DFT results

* Ba2SrZn9 (R-3m): r²SCAN ρλ figure of merit along the worst transport axis 18.4 ×10⁻¹⁶ Ω m²
* Ca2Pd5Zn4 (Fmmm): r²SCAN ρλ figure of merit along the worst transport axis 24.6 ×10⁻¹⁶ Ω m²
* ZrTi3Zn (P-1): r²SCAN ρλ figure of merit along the worst transport axis 27.9 ×10⁻¹⁶ Ω m²
* Mg4Pt2Ag3 (C2/m): r²SCAN ρλ figure of merit along the worst transport axis 11.9 ×10⁻¹⁶ Ω m²
* Y3AgC (Pnma): r²SCAN ρλ figure of merit along the worst transport axis 46.8 ×10⁻¹⁶ Ω m², degree of spin polarization of the current 1 %
* Ag5Al7 (Pm): r²SCAN ρλ figure of merit along the worst transport axis 15.2 ×10⁻¹⁶ Ω m²
* MnPd3Pt2 (Cmmm): r²SCAN ρλ figure of merit along the worst transport axis 14.8 ×10⁻¹⁶ Ω m²
* LaMnSi2 (P2_1/m): r²SCAN ρλ figure of merit along the worst transport axis 37.1 ×10⁻¹⁶ Ω m²